DFT results

| crystal | space group | system | method | result |
|---|---|---|---|---|
| ordered AlAs₀.₅Sb₀.₅ | P4/mmm | 4 GPa | DFT (PBEsol) | average DOS within approximately ±0.2 eV of the Fermi level 0.492 states/eV per atom |
| Nb₂CAs MAX phase | - | -1.5% isotropic strain within the (0001) plane | DFT (r2SCAN) | average DOS within approximately ±0.2 eV of the Fermi level 0.358 states/eV per atom; energy relative to the unstrained structure 7.276 meV per atom; average of the two in-plane principal stresses (tension taken as positive) -4.986 GPa |
| W₂Co₃Ag | R-3m | - | revTPSS | average DOS within approximately ±0.2 eV of the Fermi level 1.213 states/eV per atom; near-EF spin polarization -20.58 %; maximum local spin moment 1.601 μB |
| NiAs-type NiTe | P6₃/mmc | - | DFT (r2SCAN) | average DOS within approximately ±0.2 eV of the Fermi level 0.599 states/eV per atom; average Fermi velocity 4.883 10⁵ m/s |
| Nb₂TaRu₃ | P4/mmm | - | rVV10 | average DOS within approximately ±0.2 eV of the Fermi level 1.026 states/eV per atom |
| PtNi₃Ge₂Si₂ | Pm | - | DFT (LDA) | average DOS within approximately ±0.2 eV of the Fermi level 0.311 states/eV per atom |
| TaS2 | - | sheet | PW91 | average DOS within approximately ±0.2 eV of the Fermi level 0.531 states/eV per atom |
| CsCl-type LiAu | - | - | DFT (PBE) | average DOS within approximately ±0.2 eV of the Fermi level 0.237 states/eV per atom; average Fermi velocity 9.048 10⁵ m/s |
| B11 TiAg | - | (110) in-plane biaxial strain of +1.6%, no out-of-plane cell relaxation | DFT (r2SCAN) | average DOS within approximately ±0.2 eV of the Fermi level 0.420 states/eV per atom; average Fermi velocity 4.242 10⁵ m/s; energy relative to the unstrained structure 5.666 meV per atom; average of the two in-plane principal stresses (tension taken as positive) 3.567 GPa |
| MoB2 | P63/mmc | +3% biaxial strain in the (11-20) plane | DFT (PBEsol) | average DOS within approximately ±0.2 eV of the Fermi level 0.217 states/eV per atom; energy relative to the unstrained structure 35.29 meV per atom; average of the two in-plane principal stresses (tension taken as positive) 19.79 GPa |
| TiSi | Cmmm | - | DFT (r2SCAN) | average DOS within approximately ±0.2 eV of the Fermi level 0.511 states/eV per atom; average Fermi velocity 4.994 10⁵ m/s |
| Ni₃Zn₃GaSb | Amm2 | 12 GPa | DFT (PBEsol) | average DOS within approximately ±0.2 eV of the Fermi level 0.369 states/eV per atom |
| IrPb | R-3m | - | DFT (r2SCAN) | average DOS within approximately ±0.2 eV of the Fermi level 0.635 states/eV per atom; average Fermi velocity 5.713 10⁵ m/s; relative energy E_rel (reference: P6/mmm structure) 342.4 meV per atom |
| Fe₃PtNi₂ | C2/m | - | revPBE | average DOS within approximately ±0.2 eV of the Fermi level 0.609 states/eV per atom; near-EF spin polarization -49.99 %; maximum local spin moment 2.831 μB |
| IrSeTe | Pmn2₁ | - | DFT (PBE) | average DOS within approximately ±0.2 eV of the Fermi level 0.821 states/eV per atom |
| Ge₃SSe₅ | P3m1 | - | LDA (VWN) | average DOS within approximately ±0.2 eV of the Fermi level 0.287 states/eV per atom |